DFT results

InGa2Al2P5 [I-4m2], -3% biaxial strain in the (001) plane | PBEsol | total (electronic + ionic) dielectric constant: 12.0
O8 Sr2 Zr3 [C2/m] | r²SCAN+D3(BJ)-ATM | total (electronic + ionic) dielectric constant: 15.6
BiSb3P4Se4 [P1] | r²SCAN+D3(BJ) (remark: doubtful) | total (electronic + ionic) dielectric constant: 13.1
CsAlF4 [P4/mmm] | PBEsol | total (electronic + ionic) dielectric constant: 7.0
Ag1 Au1 Cl6 Cs2 [I4/mmm], +0.8% uniaxial strain along [001] | PBEsol (remark: doubtful) | total (electronic + ionic) dielectric constant: 14.1
As1 Cl1 Sr2 [R3̄m] | PBEsol (remark: doubtful) | total (electronic + ionic) dielectric constant: 14.7
K4 S4 Th1 [C2/m] | PBEsol | total (electronic + ionic) dielectric constant: 8.3
Cs2UO2Cl4 [C2/m], +2.25% biaxial strain in the (001) plane | PBEsol | total (electronic + ionic) dielectric constant: 7.4